Calculated properties

Formula & Case & Theory & Remark & EA (bulk band edge, mean of both faces) [eV] \\
\hline
free-standing wz-ZnO(11-20) (bulk space group P6_3mc, thickness of 10 cation layers) & both surfaces substituted, each with 1 × (3 O → 2 N) per 29 Å² & r²SCAN+rVV10 & not checked against measurements; the k-mesh can miss a band edge & 4.26 \\
freestanding ZrO2 membrane with (001) faces and 6 cation layers, derived from the antipolar orthorhombic Pbca polymorph & ε∥ = -1.5% (biaxial), both faces clean, (hkl) in the 10.1 × 5.3 × 5.1 Å setting & r²SCAN+rVV10 & not checked against measurements; the k-mesh can miss a band edge & 2.82 \\